At the r2SCAN level, the N vacancy at the threading edge (a-type) dislocation in GaN [P63mc] (Burgers vector 1/3⟨11-20⟩, line along [0001], glide plane (1-100), core structure: 8 ring, one defect per 10.4 Å of line) (remark: this method missed its lab check in Si; the core shifts or is rebuilt, so it depends on the defects' spacing; may include the metastable core's own relaxation) shows a dislocation binding energy of the defect with charge +1, positive if attractive of 2.93 eV.

According to HSE06 on r²SCAN geometries, substitutional Sn on the Si site at the Si-core 90° Shockley partial in cubic SiC [F-43m] (Burgers vector 1/6⟨112⟩, line along ⟨110⟩, glide plane (111), core structure: glide set, with the double-period reconstruction, one defect per 12.3 Å of line) (remark: the same calculation in r2SCAN missed its lab check in Si) has a defect–dislocation interaction energy, attraction counted as positive, Fermi energy 0.64 eV above the valence band edge of 0.92 eV and a defect–dislocation interaction energy, attraction counted as positive, Fermi energy 2.23 eV above the valence band edge of 0.92 eV.